Computed values

[RPBE//rev-vdW-DF2] the reaction AlH(CH3)2* → AlH(CH3)* + CH3* on Al/Ni-terminated NiAl(110) precovered with 2.4 dmap per nm², 1.64 nm² cell, dmap: 1-dimethylamino-2-propoxide (remark: the layer rearranges into a higher form than its reference, and a lower one may exist; an adsorbed state may be short-lived; the layer has a lower arrangement that the search missed): activation energy (E_a) relative to the adsorbed reactant state = 0.22 eV
[r2SCAN on HSE06 geometries] bixbyite In2O3, N_O–Zn_In pair, charge +3, spin 1/2, on the In site with 6 O at a mean 2.19 Å, about C1 symmetry, nucleus: Zn with 1 N at 1.93 Å and 3 O at 1.93 to 1.95 Å, part of the defect, 1.93 Å from the atom with the most spin (remark: the isotropic part lacks core polarization): isotropic hyperfine coupling constant of ⁶⁷Zn = 12.2 MHz, axial component (A∥ − A_iso)/2 of the ⁶⁷Zn hyperfine tensor = 5.43 MHz
[DFT (LDA)] Hf0.5Zr0.5O2 in the polar orthorhombic Pca2_1 structure with Al replacing 3.12% and Gd replacing 3.12% of the cations, charge-balanced by vacancies on 1.56% of the O sites, stress-free, one quasi-random Hf15Zr15AlGdO63 cell, single domain, axis 1 the long one and 3 along the polarization as counted from fluorite (remark: not checked against measurements): 33 component of the piezoelectric stress tensor e = -1.63 C/m2, 31 component of the piezoelectric stress tensor e = -1.20 C/m2, 32 component of the piezoelectric stress tensor e = -1.49 C/m2, 15 component of the piezoelectric stress tensor e = -0.10 C/m2, 24 component of the piezoelectric stress tensor e = 0.84 C/m2
[rev-vdW-DF2] NH2/NH-terminated amorphous Si3N4 (4.3 NH2/nm², 4.3 NH/nm²), band of the rock of NH2 bonded to Si (the lower in wavenumber of 2 such; one mode per cell) at the reacting site after the step N-H* + Hf(NMe2)4 → N-Hf(NMe2)3* + HNMe2, 1.2 nm² cell (remark: such values missed their lab check in r2SCAN+rVV10; one small patch, and a learned potential made the glass; the product may have lower forms): harm. freq. = 835 cm⁻¹
[PBE0-D3(BJ)/SMD//B3LYP-D4] the aqueous oxidation of the Si-Ge bond of SiH(OH)2-GeH3 (a cluster model of SiGe) by H2O2 with F⁻, 3 further explicit waters, etchant at 1 mol/L, its parts already together, multistep oxidation (remark: this method missed its lab check; ωB97M-V's barriers for Ge and SiGe are far above those from measured etch rates): ΔG‡(25 °C, largest rise from reactants or any earlier minimum) = 48.6 kJ mol⁻¹, lg(k/s⁻¹) per bond from Eyring theory at 25 °C and c(preassociated etchant) = 1 mol/L = 4.3
[r2SCAN on HSE06 geometries] wurtzite GaN, Mg_Ga–Mn_Ga pair, charge 0, spin 3/2, about Cs symmetry, nucleus: Ga with 4 N at 1.94 to 1.98 Å, 3.17 Å from the atom with the most spin, mean of 2 alike (remark: the isotropic part lacks core polarization; in a test radical the isotropic part was over 25% off the all-electron value): ⁶⁹Ga isotropic hyperfine coupling = 14.1 MHz, dipolar hyperfine coupling T(⁶⁹Ga) (A∥ = A_iso + 2T) = 0.74 MHz
[transition-state theory on RPBE with PBEsol's prefactor] a single Ir adatom on Pd(100) (remark: the same calculation in r2SCAN+rVV10 missed its lab check on barriers; the slab's magnetism may be an artefact; the prefactor is assumed, and may be tenfold off): Γ_ex per path for adatom exchange with a surface atom at 25 °C = 3.4e+06 s⁻¹, Γ_ex per path for adatom exchange with a surface atom at 100 °C = 5.2e+07 s⁻¹, Γ_ex per path for adatom exchange with a surface atom at 250 °C = 1.2e+09 s⁻¹, Γ_ex per path for adatom exchange with a surface atom at 400 °C = 6.4e+09 s⁻¹
[DD-PBE0] interstitial hydrogen in amorphous indium gallium tin oxide (In:Ga:Sn = 1:1:1), mean over sites (remark: a learned potential made the glass; not checked against measurements; in r2SCAN it would probably ionise first at some sites): lowest elementary-step migration energy of metal-bound H to another metal, charge -1 = 0.70 eV
[DFT (r2SCAN)] Sb2Te3, Sb primary knock-on atom (PKA), tetradymite structure, bonded to 6 Te, 140-atom cell at 0 K, at r2SCAN+rVV10's lattice, kicked along [-0.07 1 -0.93 -0.04], 44° from pointing at a bonded neighbour, on a line that passes 2.0 Å from the Sb atom 3.8 Å ahead, one trajectory after a recoil of 9.95 eV (remark: not checked against measurements): stored energy of the relaxed damage = 2.70 eV
[ωB97M-V//ωB97X-D3(BJ)] gaseous VCl3(OSiMe3)⁺, cation of: trichloro(trimethylsiloxo)vanadium: multiplicity of the electronic ground state = 1
[HSE06 on r2SCAN+rVV10 geometries] an SnS-type monolayer of SiGeTe2 (Si and Te above, Ge and Te below), in a form with no polar shift, on the polar form's lattice (remark: not checked against measurements): energy relative to the polar phase = 174.62 meV per 4-atom cell
[HSE06 (partly with r2SCAN force constants) + T-matrix] corundum-type Ga2O3, point defect Hf_Ga, charge +1 (remark: not checked against measurements; the defect's scattering is probably a little low; a charged defect's resonance can depend on the cell's size): minimum resonant phonon-scattering frequency, sharp or broad, from the phase shifts δ(ω) = 3.2 THz
[r2SCAN+rVV10] (2×1) oxygen-covered W(110) surface at half-monolayer coverage in threefold sites, reaction N2H4 → NHNH2* + H* (dissociative adsorption), 1.13 nm² cell (remark: this method missed its lab check on barriers): transition-state energy relative to the adsorbed state = 0.66 eV, apparent barrier referenced to separated reactants = -1.02 eV, E_a,rev = 0.41 eV
[DD-PBE0 on HSE06 geometries] ordered Hf0.5Zr0.5O2 (Pc, No. 7), point defect Cr_Hf, polar orthorhombic phase, Hf and Zr in alternate (001) planes, charge -1, spin 3/2, about C1 symmetry, nucleus: O with 1 Cr at 1.94 Å and 2 Zr at 2.02 to 2.17 Å, 1.94 Å from the atom with the most spin: isotropic hyperfine parameter a for ¹⁷O = 2.03 MHz, ¹⁷O anisotropic hfi parameter (A∥ − a)/2 = 1.97 MHz, ¹⁷O NQCC = -2.67 MHz, ∫(ρ↑ − ρ↓) dV over the atom's Voronoi cell = 0.018 electrons
[PBEsol on HSE06 geometries] wurtzite OZn (P63mc, No. 186), Al_Zn–Cu_Zn pair, charge +1, spin 1/2, about Cs symmetry, nucleus: O with 1 Cu at 1.92 Å and 3 Zn at 1.99 Å, 1.92 Å from the atom with the most spin: isotropic hyperfine parameter a for ¹⁷O = -29.3 MHz, ¹⁷O anisotropic hfi parameter (A∥ − a)/2 = -20.2 MHz, ¹⁷O NQCC = -2.33 MHz, ∫(ρ↑ − ρ↓) dV over the atom's Voronoi cell = 0.123 electrons
[DFT-PBEsol] a single In adatom on Ir(100) (remark: the same calculation in r2SCAN+rVV10 missed its lab check on barriers): hopping barrier along the easiest diffusion direction = 0.580 eV